Simulation summary

Zn$_2$AgSc (Fm$\bar{3}$m, #225) / PET-OMat-S (machine-learned potential) / cell volume per atom: 16.9 Å3/atom